lithium hafnium fluoride Li$_{2}$HfF$_{6}$ [P$\bar{3}$1m]
functional: r2SCAN
remark: doubtful
m$_{h}$* (harmonic average over directions): 2.171 mₑ